Simulation summary

With PBEsol, we obtain for PdVSe$_4$ (P-3m1, no. 164) (remark: the magnetic order is undecided) a highest magnetic moment on any atom of 1.25 Bohr magnetons, a μ_0M_s of 0.12 T, a magnitude of the spin polarization at the Fermi level of 82 % and a ferromagnetic stabilization energy relative to the lowest competing magnetic order of 2 meV per magnetic atom.
With r²SCAN, we obtain for the (0001) surface plane of Na$_5$PI$_2$ (R-3m, no. 166) a surface energy γ of 0.2 J/m².
Calculations on CuNiCoSnS4 (P1) with r2SCAN+rVV10 yield a mass density of 4.74 g/cc, an energy above the convex hull of competing phases of 71 meV per atom and a cohesive energy of 4.16 eV atom⁻¹.
With r²SCAN, we obtain for Ti$_5$Co$_8$Ir$_2$In$_5$ (I4/m, no. 87) a net magnetic moment μ of 0.0 Bohr magnetons per atom.
With r2SCAN+rVV10, we obtain for AgBi$_2$Te$_4$ (C2/m, no. 12) a formation energy from the elements of -0.1 eV atom⁻¹.
With r²SCAN, we obtain for Ca$_3$Al$_2$F$_{12}$ (Ia-3d, no. 230) a mass density of 3.12 g/cc, an energy above the convex hull of competing phases of 57 meV per atom and a cohesive energy of 5.42 eV atom⁻¹.
Calculations on the (111) surface of PtSO4 (Im-3m) with r²SCAN yield a surface energy γ of 0.2 J/m².
Measurements on Ga2S3 (Cc) find a density of 3.6 g/cm³ and a cohesive energy of 3.92 eV per atom (heats of formation). Calculations on monoclinic Ga$_2$S$_3$ with r²SCAN yield a mass density of 3.56 g/cc, an energy above the convex hull of competing phases of -32 meV per atom and a cohesive energy of 3.72 eV atom⁻¹.
Calculations on Nb$_3$Mn (Pm-3n, no. 223) with r²SCAN yield a formation energy from the elements of 0.0 eV atom⁻¹.
Calculations on Nb$_2$Mn$_3$Si (P6$_3$/mmc, no. 194) (double counting: fixed, bands: pbesol, kelvin: 600) with PBEsol+DMFT at 600 K with a fixed double counting yield a spectral weight on magnetic ions normalised to the total at the poorer edge of the DMFT energy gap, assigned 0 if there is no gap or a broad band sets it of 0.00 %.
With r²SCAN, we obtain for BeMnSiO$_4$(OH) (P2$_1$/c, no. 14) a rigidity modulus of 71 GPa and a Young's modulus of 177 GPa.
With rVV10, we obtain for ScReMn$_2$Fe$_6$Ge$_2$ (P3m1, no. 156) a mass density of 8.66 g/cc, an energy above the convex hull of competing phases of 116 meV per atom and a density of states at the Fermi level of 0.73 per eV per atom.
Calculations on Hf$_5$Nb$_7$TeS$_5$ (P4mm, no. 99) with r²SCAN yield an incompressibility of 97 GPa.
Calculations on GeRu$_2$O$_5$ (I4$_1$/amd, no. 141) with r²SCAN yield a formation energy from the elements of -1.2 eV atom⁻¹.
Calculations on CuZr$_2$N$_3$ (Pnma, no. 62) with r²SCAN yield a net magnetic moment μ of 0.0 Bohr magnetons per atom.
With r2SCAN+rVV10, we obtain for Ag2MnSnTe4 (I-42m) a formation energy from the elements of -0.2 eV atom⁻¹.